First-principles data

Within r2SCAN, Cu substitutional for Al at the θ-CuAl<sub>2</sub> (211) twin boundary (substituting for Al 1.3 Å from the boundary plane, one antisite atom per 0.74 nm²) (remark: not checked against measurements) is found to have a bulk-to-segregation-site energy difference for the solute, substitutional in bulk CuAl<sub>2</sub> as reference (negative = exothermic segregation) of -0.39 eV.